Calculated properties

Within v2-sregTM, TlFeSe2 (C2/m) (-2% uniaxial strain along [010]) (remark: not the ground state; doubtful) is found to have a calculated band gap of 0.00 eV. In the lab, unstrained TlFeSe2 (C2/m) shows a band gap of 0.68 eV (electrical conductivity vs temperature).
SnB2VO6 (#148) (-0.8% [0001] uniaxial strain) was studied in DFT-HSE06 (remark: doubtful: the k-points may have missed a band edge, or a crossing of bands), where its calculated band gap equals 2.15 eV.